Computed values

Compound	System	Functional	Nearest-neighbour Rh–P distance, charge state +2 [Å]	Distance of the Rh atom from the lattice site, charge +2 [Å]	Nearest-neighbour Rh–P distance, charge state 0 [Å]	Distance of the Rh atom from the lattice site, charge 0 [Å]
zinc-blende AlP	Rh on the Al site (Rh_Al)	HSE06	2.28	0.06	2.29	0.25